Simulation summary

gas-phase dissociation SiF3(StBu) → SiF2(StBu) + F / B2GP-PLYP-D3(BJ)//ωB97X-D3(BJ) (remark: not checked against measurements) / bond dissociation energy at 0 K: 6.80 eV
gas-phase WCl<sub>3</sub>Br<sub>2</sub> fragmenting into WCl<sub>2</sub>Br<sub>2</sub> and atomic chlorine / r2SCAN-D4//ωB97X-D3(BJ) (remark: not checked against measurements) / bond dissociation energy at 0 K: 2.86 eV
gas-phase Ge(NH<sub>2</sub>)<sub>3</sub> fragmentation yielding Ge(NH<sub>2</sub>)<sub>2</sub> and NH<sub>2</sub> / ωB97M-V//ωB97X-D3(BJ) (remark: not checked against measurements) / bond dissociation energy at 0 K: 1.39 eV
gas-phase dissociation Ga(EtCp)Me2 → Ga(EtCp)Me + CH3 / ωB97M-V//ωB97X-D3(BJ) (remark: not checked against measurements) / bond dissociation energy at 0 K: 3.13 eV